First-principles data

| Crystal | Space group | Case | Method | Calculated energy gap [eV] |
|---|---|---|---|---|
| BaAg2Al | P63/mmc | (10-10) surface, 7.9 Å film | r²SCAN+SOC | 0.00 |